[DFT-r2SCAN] LiNi2Sn in Fm-3m, cubic: critical temperature for superconductivity with Coulomb parameter μ* = 0.10 = 0.14 K, critical temperature for superconductivity with Coulomb parameter μ* = 0.16 = 0.00 K